Calculated properties

HSE06-D3(BJ)//r2SCAN+rVV10 predicts that the reaction O-[C4H12NSi]* + Hf(NO3)4 → O-Hf(NO3)3* + [C4H12NSi]NO3 at a full inhibitor layer of bis(dimethylamino)dimethylsilane (bound by SiMe2(NMe2)2 + H* → SiC4H12N* + C2H7N; 2.1 per nm²), less one molecule per cell, on amorphous SiO2 with 4.1 OH per nm² (1.45 nm² cell) (remark: not checked against measurements; one patch of a glass that a learned potential made; the reference layer relaxed to a lower form; the slab has a lower form) has a transition-state level, with the zero of energy at the separated reactants of 1.38 eV, an activation barrier relative to the adsorbed state of 2.19 eV, an energy of the adsorbed products relative to the separated reactants of 0.05 eV and a ΔE_rxn (separated reactants → separated products) of 1.05 eV.